DFT results

| Compound | Space group | Case | Theory | Work function Φ [eV] |
|---|---|---|---|---|
| costibite CoSbS | Pmn2_1, orthorhombic | (100) surface plane, 8.9 Å film | PBEsol | 4.83 |
| tetragonal CsO2 | - | (001) surface plane, 17.9 Å film | PBE+D3(BJ) | 4.11 |
| NbN | - | (10-10) slab, about 8 Å thick, with Ta for the outermost Nb | r2SCAN+SOC | 4.07 |
| TaCrO4 | Cmmm, orthorhombic | (010) surface plane, 9.8 Å film | PBEsol | 5.36 |
| NiPd2Co | Pmm2, orthorhombic | (110) surface plane, 6.4 Å film | PBEsol | 5.17 |
| NiB | Cmcm, orthorhombic | (001) surface plane, 5.9 Å film | LDA | 5.50 |
| PdNiSi2 | - | (010) film, about 11 Å thick (on the ordered crystal's own axes), with Sn for the outermost Si | r2SCAN | 4.56 |
| Pd2LaAs2 | I4/mmm, tetragonal | (100) surface plane, 4.3 Å film | PBE | 4.49 |